{"formula": "clean (100) facet of the cubic polymorph of TaN (distorted structure)", "case": "surface Ta atom (bonded to H and 5 N; 0.7 Å below the adsorbate-free surface's top heavy atom; one of 2 alike) beside intact adsorbed SiH2(NEt2)2, coverage 0.65 per nm²", "xc": "PBEsol ΔSCF on r²SCAN+rVV10 geometries", "remark": "its lab check passed, but had no case like this; the thin slab distorts; the surface is metastable, as it has a lower form; the slab is probably too thin, so it may be 0.4 eV off", "XPS chemical shift of Ta 4f7/2 from the substrate component [eV]": -0.33}